{"compound": "rhombohedral ScSiSe3", "space_group": "R-3, No. 148", "method": "r²SCAN+rVV10", "K0 [GPa]": 32}
{"compound": "cubic Au3AsS3", "space_group": "P-43m, No. 215", "method": "HSE06 hybrid DFT", "calculated minimum direct band gap [eV]": 2.13}
{"compound": "orthorhombic Y2HfS5", "space_group": "Pnma, No. 62", "method": "r²SCAN+rVV10", "heat of formation [eV/atom]": -2.21}
{"compound": "tetragonal Ag2CuO4", "space_group": "I4_1/a, No. 88", "method": "r²SCAN+U", "mean atomic volume [Å³ per atom]": 14.2}
{"compound": "orthorhombic Rb4Pt", "space_group": "Cmcm, No. 63", "method": "r²SCAN+rVV10", "remark": "with spin-orbit coupling", "decomposition energy (negative if stable) [meV/atom]": 82}
{"compound": "tetragonal Ba3TiO5", "space_group": "P4/ncc, No. 130", "method": "r²SCAN+U", "maximum zone-center phonon frequency without the nonanalytic correction [cm^-1]": 789, "strength of the most intense infrared absorption line normalised to the summed strength of all lines [%]": 27, "maximum IR mode intensity [km/mol per formula unit]": 1779, "summed intensity of all IR-active modes per unit volume [km/mol per Å³]": 41.37, "frequency of the most intense IR-active mode [cm^-1]": 699}
{"compound": "VO", "space_group": "P63/mmc", "method": "r²SCANh", "net spin moment [μB/atom]": 0.00}
{"compound": "chalcopyrite-type NaPN2", "system": "temperature: 300, mass of: Na, mass: 6.9", "method": "Boltzmann equation in the hybrid HSE06, with Na's mass set to 6.9", "HSE06 Boltzmann-transport mean phonon thermal conductivity at 300 K with mass substitution on one element [W/mK]": 27.80, "largest principal value of the HSE06 BTE lattice thermal conductivity tensor at 300 K after mass substitution on one element [W/mK]": 29.60, "lowest directional κL at 300 K from the HSE06 phonon Boltzmann transport equation with one element's mass modified [W/mK]": 24.20, "κph along the most conductive direction divided by κph along the least conductive at 300 K (Peierls–Boltzmann equation, HSE06, one element's mass artificially changed)": 1.22, "isotopically pure κ_lat at 300 K (orientational average, phonon BTE, HSE06, mass substitution on one element) [W/mK]": 27.81, "mean frequency-normalised phonon broadening at 300 K from HSE06 Boltzmann transport with one element's atomic mass artificially changed [%]": 0.96}